Calculated properties

Task: estimate the RPBE//rev-vdW-DF2 result for the surface reaction Si2H6(ads) → 2 SiH3(ads) on Mo(110) with (CH3)3CN preadsorbed at a coverage of 2.9 nm⁻² (1.75 nm² cell) (remark: not checked against measurements; it may split as it lands; an adsorbed state may be short-lived).
Answer: reaction energy relative to isolated adsorbed species, without coadsorbate interactions -2.47 eV

Q: What does r2SCAN+rVV10 give for the etch step *RuOF2 + *F → RuOF3(g) (the Ru is an adatom, and takes F from the terrace) on Ru(0001) with 1.0 F per nm² on its terrace (1.01 nm² cell) (remark: not checked against measurements; the open-shell product is less sure)?
A: The energy change of reaction through to fully separated products is 5.23 eV, the energy of the desorbed gaseous product relative to its adsorbed state is 4.69 eV and the energy cost of releasing the gaseous product from its lowest adsorbed form found is 5.07 eV.